r2SCAN run on low-density a-InGaZnO4 model with ρ = 5.53 g·cm⁻³, O atom (bonded to 3 In and 1 Ga; 3.99 Å from the defect) at interstitial H (charge +1; as a hydroxyl; nearest metals Ga at 2.3 Å, Ga at 2.3 Å, Zn at 2.5 Å, In at 2.9 Å and In at 3.0 Å) (remark: such values missed their lab check; a learned potential made the glass; includes a lasting rearrangement of the glass) finished: ¹⁷O quadrupole coupling C_Q (eQV_zz/h) = -2.13 MHz, asymmetry parameter of the nuclear quadrupole interaction = 0.19